We ran PBE on ordered Zr0.5Ti0.5Si (space group Pmn21) and found that its cell parameter a is 3.729 angstrom, its length of lattice vector b is 6.769 angstrom, its unit-cell edge length c is 5.182 angstrom, its calculated density is 4.958 g/cm3, its average nearest-neighbour interatomic distance is 2.546 angstrom and its minimum nearest-neighbour distance is 2.446 angstrom.

In the lab, AlN (P63mc) shows an ionisation energy of 9.5 eV (air-exposed epitaxial film, unchanged after sputter and anneal, synchrotron ARUPS). We ran PBEsol on the (11-20) facet of wurtzite AlN (9.3 Å thick film) and found that its E_vac − E_VBM is 5.91 eV.